| crystal | space group | case | method | remark | result |
|---|---|---|---|---|---|
| hexagonal SrPtZn | No. 194 | - | r2SCAN meta-GGA | doubtful | electronic density of states near the Fermi level (within about 0.2 eV) 0.355 states/eV per atom |
| rhombohedral Sc₂SiSe | No. 166 | - | r2SCAN meta-GGA | - | electronic density of states near the Fermi level (within about 0.2 eV) 0.189 states/eV per atom; mean Fermi speed 5.463 10⁵ m/s; ħω_p (directional average) 2.630 eV; intraband plasma energy for polarisation parallel to the basal plane 2.773 eV; c-axis unscreened plasma energy 2.316 eV; (ρλ)_avg over directions 41.78 10⁻¹⁶ Ω m² |
| tetragonal Rh₃CuAl₄ | No. 123 | - | HSE06 hybrid DFT | - | electronic density of states near the Fermi level (within about 0.2 eV) 0.171 states/eV per atom |
| cubic Ba₂IrZnO₆ | No. 225 | P = 12 GPa | DFT (PBEsol) | not the ground state | electronic density of states near the Fermi level (within about 0.2 eV) 0.445 states/eV per atom; spin polarization near the Fermi level 27.90 %; max. atomic spin moment ms 0.997 μB |